PET-OMat-S+D3(BJ) (machine-learned potential) gives trigonal ordered Hg0.25Mg0.75Se0.75Te0.25 (space group No. 156) (under biaxial strain of -1.2% in the (11-20) plane) a volume of 27.9 A^3/atom.
WC predicts that tetragonal NbTa2Mo5 intermetallic (space group No. 139) has an electronic density of states near the Fermi level (within about 0.2 eV) of 0.506 states/eV per atom.